First-principles data

We ran r²SCAN on NaBH4 (P42/nmc) and found that its average H$_{2}$ desorption energy for complete release is 1.08 eV per molecule and its total mass fraction releasable as H$_{2}$ is 10.66 %.

When LiRhH$_{3}$ (Pm-3m, no. 221) (species: H2) is calculated with r²SCAN, the average H$_{2}$ desorption energy for complete release is 1.00 eV per molecule and the total mass fraction releasable as H$_{2}$ is 2.68 %.

When Mg$_{2}$TcH$_{7}$ (C2/c, no. 15) (species: H2) is calculated with r²SCAN, the average H$_{2}$ desorption energy for complete release is 0.80 eV per molecule and the total mass fraction releasable as H$_{2}$ is 4.59 %.

We ran r²SCAN on LiAlH$_{4}$ (P2$_{1}$/c, no. 14) and found that its average H$_{2}$ desorption energy for complete release is 0.49 eV per molecule and its total mass fraction releasable as H$_{2}$ is 10.62 %.